Simulation summary

Task: estimate the r2SCAN+D4 result for TaSe [R-3m, No. 166].
Answer: energy of formation -0.69 eV per atom

Task: estimate the HSE06+D3 result for CdGa4As4S [R3m, No. 160].
Answer: energy of formation -0.48 eV per atom

Task: estimate the r2SCANh result for ZrSi2O6 [C2/c, No. 15].
Answer: energy of formation -3.26 eV per atom

Task: estimate the r2SCAN meta-GGA result for LaPtSi2 [Cmcm, No. 63].
Answer: energy of formation -1.10 eV per atom

Q: What does r2SCAN+rVV10 give for anti-ThCr2Si2-type La2BiO2?
A: The energy of formation is -2.96 eV per atom.

In the lab, YBi (Fm-3m) shows a formation enthalpy of -44 kcal/mol (NaCl type).
Q: What does r2SCAN meta-GGA give for rock-salt YBi [Fm-3m]?
A: The energy of formation is -1.13 eV per atom.

Q: What does r2SCAN meta-GGA give for orthorhombic MnFeP [Pnma]?
A: The energy of formation is -0.50 eV per atom.

Task: estimate the r2SCAN meta-GGA result for Nb2N3 [Pnma, No. 62].
Answer: energy of formation -1.13 eV per atom

Measurements on CdTe (F-43m) find a formation enthalpy of -92.47 kJ/mol, or -0.4792 eV/atom.
Q: What does r2SCAN meta-GGA give for CdTe?
A: The energy of formation is -0.57 eV per atom.

Q: What does r2SCAN+rVV10 give for Cd3BeTe4 [I-42m, No. 121]?
A: The energy of formation is -0.49 eV per atom.

In the lab, NiSi (Pnma) shows a formation enthalpy of -89.6 kJ/mol, or -0.464 eV/atom (298 K).
Q: What does r2SCAN meta-GGA give for MnP-type NiSi [Pnma]?
A: The energy of formation is -0.47 eV per atom.

Experiment gives ZnF2 (P42/mnm) a formation enthalpy of -764.4 kJ/mol (298 K, fluorine bomb calorimetry).
Q: What does r2SCAN meta-GGA give for rutile ZnF2 [P42/mnm]?
A: The energy of formation is -2.59 eV per atom.